Calculated properties

Q: What does r2SCAN give for cubic BeCu2O4 (Fd-3m, No. 227)?
A: The net spin moment is 0.57 μB/atom.

Task: estimate the r2SCAN result for orthorhombic RhCoAs (100) (Pnma, No. 62).
Answer: work function φ 4.53 eV

Q: What does r2SCAN+rVV10 give for monoclinic copper(II) pyrophosphate (P2_1/m, No. 11)?
A: The net spin moment is 0.00 μB/atom.

Q: What does r2SCAN give for cubic Cu22NiLi4 (F-43m, No. 216)?
A: The average volume per atom is 11.5 Å3/atom.

Q: What does r2SCAN+rVV10 give for tetragonal Bi3Ag3NiSc (I4/mmm, No. 139)?
A: The crystallographic density Dx is 9.54 g/cm^3, the formation energy with respect to competing phases is 218 meV/atom, the atomization energy per atom is 3.33 eV atom⁻¹ and the N(EF) is 0.42 per eV per atom.

Q: What does r2SCAN give for the (100) surface of Y2Be2ZrO7 (P-421m)?
A: The VBM depth below vacuum is 6.62 eV.

Task: estimate the r2SCAN result for the (01-12) surface of YScO2 (R-3m).
Answer: γ_surf 0.74 J/m^2

Task: estimate the r2SCAN+rVV10 result for monoclinic Sn2TiAs4 (P2_1/m, No. 11).
Answer: net spin moment 0.00 μB/atom

Q: What does r2SCAN give for orthorhombic CoMnB (201) (Pnma, No. 62)?
A: The work function φ is 4.10 eV.

Q: What does r2SCAN+rVV10 give for tetragonal SnCoNiS4 (P4/nmm, No. 129)?
A: The crystallographic density Dx is 4.51 g/cm^3, the formation energy with respect to competing phases is 352 meV/atom, the atomization energy per atom is 3.86 eV atom⁻¹ and the N(EF) is 0.58 per eV per atom.

Task: estimate the PBEsol result for monoclinic Mo4Be3ZnN8 (Pm, No. 6).
Answer: G 146 GPa and E 373 GPa

Task: estimate the r2SCAN result for tetragonal NiLaB (I4_1/acd, No. 142).
Answer: net spin moment 0.00 μB/atom

Task: estimate the r2SCAN result for orthorhombic SnLa3 (Cmcm, No. 63).
Answer: ΔHf -0.54 eV atom⁻¹

Task: estimate the r2SCAN+rVV10 result for hexagonal Hg3BiSeS3Br (11-23) (P6_3mc, No. 186).
Answer: γ_surf 0.45 J/m^2

Task: estimate the r2SCAN result for rhombohedral AlSi3N5 (R3m, No. 160).
Answer: theoretical Eg^dir 3.26 eV

Q: What does r2SCAN give for monoclinic AuPdZrYBa (C2/m, No. 12)?
A: The largest local moment is 0.42 μB, the magnetic polarization J is 0.00 T, the magnitude of the spin polarisation P at the Fermi energy is 0.00 % and the magnetic energy difference ΔE = E_other − EFM (lowest-energy other order) is -15 meV per magnetic atom.

Task: estimate the r2SCAN+rVV10 result for trigonal Nb2GaAgS5 (P31m, No. 157).
Answer: average volume per atom 19.7 Å3/atom

Task: estimate the r2SCAN result for trigonal Ca3Sb (P-3m1, No. 164).
Answer: average volume per atom 37.1 Å3/atom

Task: estimate the PBEsol result for orthorhombic ReZrN2 (Pnma, No. 62).
Answer: crystallographic density Dx 11.88 g/cm^3, formation energy with respect to competing phases 125 meV/atom and N(EF) 0.37 per eV per atom

Task: estimate the r2SCAN result for orthorhombic NiMgAs (Pnma, No. 62).
Answer: crystallographic density Dx 5.85 g/cm^3, formation energy with respect to competing phases 27 meV/atom, atomization energy per atom 3.58 eV atom⁻¹ and N(EF) 0.46 per eV per atom

Q: What does r2SCAN give for hexagonal Ni3ZrY2Si3 (P-6m2, No. 187)?
A: The crystallographic density Dx is 5.73 g/cm^3, the formation energy with respect to competing phases is 28 meV/atom, the atomization energy per atom is 5.50 eV atom⁻¹ and the N(EF) is 0.68 per eV per atom.

Task: estimate the r2SCANh result for monoclinic zinc tungstate (P2/c, No. 13).
Answer: theoretical band gap 4.20 eV

Task: estimate the r2SCAN result for orthorhombic FeYGe (Cmcm, No. 63).
Answer: crystallographic density Dx 6.26 g/cm^3, atomization energy per atom 4.66 eV atom⁻¹ and N(EF) 0.445 per eV per atom

Task: estimate the r2SCAN result for cubic Yb2Si (Fm-3m, No. 225) (remark: the magnetic order is undecided).
Answer: largest local moment 0.13 μB, magnetic polarization J 0.03 T and magnetic energy difference ΔE = E_other − EFM (lowest-energy other order) 1 meV per magnetic atom